Simulation summary

Within LAK with a full core hole on r2SCAN geometries, an O atom (of a hydroxyl; neighbours Ga at 1.88 Å (which has 4 O), Zn at 2.09 Å (4 O), Zn at 2.39 Å (4 O); H at 0.974 Å; 0.97 Å from the defect) at interstitial H (charge +1; as a hydroxyl; nearest metals Zn at 2.6 Å, Ga at 2.6 Å, Zn at 2.7 Å, In at 2.8 Å and In at 3.2 Å) in InGaZnO4 (amorphous, quench rate = 3 K/ps) (1 eV broadening, energy scale calibrated to ZnO's measured peak) (remark: not checked against measurements; a learned potential made the glass; includes a lasting rearrangement of the glass) is found to have a peak cross-section of the O K-edge absorption (1st of 2 peaks) of 1.32 Mb and a peak cross-section of the O K-edge absorption (2nd of 2 peaks) of 0.82 Mb.